Simulation summary

Y2O3 [R-3c, #167], at 300 K by r²SCAN => κph 13 W/(m K), lattice thermal conductivity without isotope scattering 13 W/(m K), lattice thermal conductivity at a grain size of 100 nm 7.0 W/(m K), lattice heat diffusivity 5.6 mm²/s, volumetric specific heat at constant volume 2.32 MJ/(m³ K), heat-capacity-weighted relative anharmonic linewidth (% of phonon frequency) 1.6 [expt.: Y2O3 (Ia-3): thermal conductivity 13.5 W/(m K) (approximate value)]
BaV4O9 [P2/c], at 600 K by r2SCAN+U => κL along a 1.4 W/(m K), κL,b 2.5 W/(m K), lattice thermal conductivity along the c axis 2.5 W/(m K)
VHfSi2O7 [C2, #5], at 600 K by r2SCAN+U => κph 3.6 W/(m K), lattice thermal conductivity without isotope scattering 3.6 W/(m K), lattice thermal conductivity at a grain size of 100 nm 2.7 W/(m K), lattice heat diffusivity 1.2 mm²/s, volumetric specific heat at constant volume 3.12 MJ/(m³ K), heat-capacity-weighted relative anharmonic linewidth (% of phonon frequency) 4.3
BaB4S7 [Pmn21, #31], at 300 K by r²SCAN => κL along a 4.4 W/(m K), κL,b 6.4 W/(m K), lattice thermal conductivity along the c axis 6.7 W/(m K)
Ba3GaN3 [P63/m], at 600 K by r²SCAN => κL along a 1.1 W/(m K), κL,b 1.1 W/(m K), lattice thermal conductivity along the c axis 1.7 W/(m K)
Pt2KS3 [R-3m, #166], at 300 K by r²SCAN => κph 3.5 W/(m K), lattice thermal conductivity without isotope scattering 3.5 W/(m K), lattice thermal conductivity at a grain size of 100 nm 2.3 W/(m K), lattice heat diffusivity 2.2 mm²/s, volumetric specific heat at constant volume 1.61 MJ/(m³ K), heat-capacity-weighted relative anharmonic linewidth (% of phonon frequency) 1.3
SnMnCa [P4/nmm, #129], at 600 K by r²SCAN => κph 2.1 W/(m K), lattice thermal conductivity without isotope scattering 2.2 W/(m K), lattice thermal conductivity at a grain size of 100 nm 1.6 W/(m K), lattice heat diffusivity 1.3 mm²/s, volumetric specific heat at constant volume 1.63 MJ/(m³ K), heat-capacity-weighted relative anharmonic linewidth (% of phonon frequency) 2.2
Ca2SrS3 [Immm, #71], at 600 K by r²SCAN => κL along a 4.7 W/(m K), κL,b 4.6 W/(m K), lattice thermal conductivity along the c axis 3.7 W/(m K)
FeBAs2O6 [C2/c, #15], at 300 K by r2SCAN+U+rVV10 => κph 3.3 W/(m K), lattice thermal conductivity without isotope scattering 3.3 W/(m K), lattice thermal conductivity at a grain size of 100 nm 2.7 W/(m K), lattice heat diffusivity 1.4 mm²/s, volumetric specific heat at constant volume 2.26 MJ/(m³ K), heat-capacity-weighted relative anharmonic linewidth (% of phonon frequency) 2.3
Cu2CdSnTe2Se2 [Fmm2], at 300 K by r2SCAN+rVV10 => κph 3.9 W/(m K), lattice thermal conductivity without isotope scattering 4.0 W/(m K), lattice thermal conductivity at a grain size of 100 nm 2.0 W/(m K), lattice heat diffusivity 2.6 mm²/s, volumetric specific heat at constant volume 1.49 MJ/(m³ K), heat-capacity-weighted relative anharmonic linewidth (% of phonon frequency) 3.2
olivine CoMgSiO4, at 300 K by r2SCAN+U => κph 6.9 W/(m K), lattice thermal conductivity without isotope scattering 7.0 W/(m K), lattice thermal conductivity at a grain size of 100 nm 5.1 W/(m K), lattice heat diffusivity 2.5 mm²/s, volumetric specific heat at constant volume 2.74 MJ/(m³ K), heat-capacity-weighted relative anharmonic linewidth (% of phonon frequency) 1.6
delta′-Ti2N, at 600 K by r²SCAN (remark: metallic, and in good metals electrons carry most of the heat; by r2SCAN, their part is 19 W/(m K) at 300 K; the lattice part leaves out scattering by electrons, so may be too high) => κL along a 24 W/(m K), κL,b 24 W/(m K), lattice thermal conductivity along the c axis 22 W/(m K)